Calculated properties

Calculations on Y2AgAu6 [C2/m] with r2SCAN yield an E_form of -0.57 eV atom⁻¹.